Task: estimate the HSE result for tetragonal ordered CuGa0.5Al0.5S2 (space group No. 82).
Answer: theoretical electronic band gap 2.65 eV

Q: What does r²SCAN give for a tetragonal Li4BaPd2(211) slab (space group No. 136)?
A: The workfunction is 2.84 eV.

Q: What does r²SCAN+U give for the (001) surface of Ba2Sr6MnTi7O24 (space group Cmm2) (remark: perhaps lowered by a distortion)?
A: The specific surface energy is 1.54 J/m².

Task: estimate the HSE06+D3 result for monoclinic NaSbS2 (space group No. 15).
Answer: magnetization M 0.00 μ_B/atom

Task: estimate the Boltzmann equation in r²SCAN, with Si's mass set to 72.6 result for Cu2ZnSiSe3S (space group Cm) (temperature: 300, mass of: Si, mass: 72.6).
Answer: κ_l,avg (300 K, BTE, r2SCAN, mass of one element modified) 5.67 W/(m·K), lattice thermal conductivity along the most conductive direction at 300 K (BTE, r2SCAN, atomic mass of one element changed) 5.78 W/(m·K), lowest directional κ_L at 300 K (r2SCAN, phonon BTE, mass of one element altered) 5.58 W/(m·K), lattice thermal conductivity anisotropy κ_max/κ_min at 300 K with one element's mass changed (BTE, r2SCAN) 1.04, orientationally averaged lattice thermal conductivity κ_l at 300 K with monoisotopic elements and mass substitution on one species (Peierls–Boltzmann equation, r2SCAN) 5.72 W/(m·K) and mean phonon Γ/ω at 300 K (r2SCAN BTE, atomic mass of one species altered) 2.45 %

Task: estimate the r²SCAN+rVV10 result for ScIn2Te4 (space group R-3m).
Answer: ρ 5.49 g/cm³, energy above the convex hull of competing phases 79 meV/atom, atomisation energy per atom 3.50 eV per atom and total DOS at the Fermi energy 0.49 per eV per atom

Q: What does r²SCAN+rVV10 give for orthorhombic Rb2SnP2 (space group No. 72)?
A: The ρ is 3.48 g/cm³, the energy above the convex hull of competing phases is 12 meV/atom and the atomisation energy per atom is 2.92 eV per atom.

Q: What does r²SCAN with independent particles and HSE06's gap give for monoclinic In2Ti2O7 (space group No. 12) (gap: HSE06, wavelength: 589, thickness: 500)?
A: The spread of the absorption onset energy E_onset between polarisations is 0.14 eV, the absorption coefficient at 589 nm is 0.00 per μm, the photovoltaic efficiency limit for an absorber thickness of 500 nm is 0.0 %, the independent-particle electronic dielectric constant is 3.90 and the Abbe number is 29.5.

Task: estimate the the Bethe-Salpeter equation for an X-ray absorption spectrum (on r²SCAN's bands) result for orthorhombic AgAlSeS (space group No. 24).
Answer: S K-edge XANES first-peak cross section (BSE) 0.29 Mb

Task: estimate the r²SCAN result for monoclinic LiCaZn (space group No. 12).
Answer: V/N 23.3 Å^3/atom

Task: estimate the r²SCAN with independent particles and HSE06's gap, at long wavelengths result for orthorhombic Ca5Ga2As6 (space group No. 55) (gap: HSE06, wavelength: 1100, thickness: 500).
Answer: index of refraction n(λ → ∞) at the independent-particle level 3.20 and Δn(ω→0) in the IPA 0.286

Q: What does r²SCAN give for NbMo (space group Cmmm)?
A: The ρ_ph(300 K) along the best-conducting direction (r2SCAN, SOC-corrected where applicable) is 5.07 micro-ohm cm.

Task: estimate the r²SCAN result for Co4GeB (space group Pnma) (remark: the magnetic order is undecided).
Answer: maximum on-site magnetic moment 1.46 μ_B, magnetization 0.00 T, absolute DOS spin polarization at E_F 0.00 % and energy advantage of parallel spin alignment over the best alternative arrangement -2 meV per magnetic atom

Q: What does r²SCAN, from the Fermi surface give for HfNiAu (space group P-6m2)?
A: The average plasma frequency ω_p is 5.34 eV.

Q: What does Boltzmann equation in r²SCAN give for Ca2LaFe2GaO8 (space group Pm) (remark: without scattering by spins)?
A: The r2SCAN Boltzmann-transport lattice thermal conductivity anisotropy (highest/lowest direction) at 300 K is 1.48, the r2SCAN BTE phonon thermal conductivity κ_ph in the direction of poorest heat conduction at 300 K is 2.42 W/(m·K) and the κ_l,avg at T = 300 K (r²SCAN) is 3.14 W/(m·K).

Task: estimate the r²SCAN result for the (0001) surface of CaCu5-type YCu5 (space group P6/mmm).
Answer: specific surface energy 1.57 J/m²